CoInSi in P21/m was studied in PBEsol, where its density of electronic states g(E) within roughly 0.2 eV on either side of the Fermi level equals 0.536 states/eV per atom.

Within LDA, ordered CuGaSe₁.₅S₀.₅ in C2, #5 (at 4 GPa) is found to have a mean atomic volume of 19.4 Å^3/atom.

Gd6TeO12 in R-3 was studied in HSEsol, where its Debye temperature (elastic) equals 421.1 K.

MgPb₄Se₄Te in Imm2, #44 (on the lattice of Hg4MgSe4Te) was studied in r²SCAN, where its calculated band gap Eg equals 0.00 eV.